Simulation summary

According to r2SCAN, tetradymite-type Hf2PTe2 (R-3m) has a volume of 25.7 Å³/atom.